Calculated properties

We ran r2SCAN+rVV10 on initially bare (110)-oriented GaAs after a surface uptake of 2.2 × 10¹⁴ HCl/cm² (lateral cell area of 1.35 nm²) (remark: from a provisional projection) and found that its back-bond strength as mean ICOHP before modification, Ga–As bonds that stay intact at surface Ga bonding to 1 added Cl is -5.45 eV and its ⟨ICOHP⟩ of intact Ga–As backbonds, after modification, surface Ga with 1 added Cl is -4.88 eV.